Simulation summary

GGA-PBEsol predicts that BaHfK₂SSe₃ (space group P1, #1) has a lowest optical phonon at the zone centre (negative if imaginary) of 33.86 cm⁻¹, a mean electronic relative permittivity of 4.575 and a long-wavelength refractive index (mean over directions) of 2.139.